r²SCAN+SOC gives AgPtSr2 (R3m, rhombohedral) a density of states within about 0.2 eV of the Fermi energy of 0.644 states/eV per atom.